Simulation summary

formula & system & theory & remark & bond length averaged over the stretching bonds [Å] \\
\hline
amorphous SiO$_{2}$ with 4.1 OH/nm² & band of the antisymmetric C-H stretch of CH2 bonded to C and O (mixed with the antisymmetric C-H stretch of CH3 bonded to C; one mode per cell) at the reacting site after the step O-H* + SiMe3(OEt) → O-SiMe2(OEt)* + CH4, slab model with a cell area of 1.5 nm² & rev-vdW-DF2 & one small patch, and a learned potential made the glass; the product may have lower forms & 1.101 \\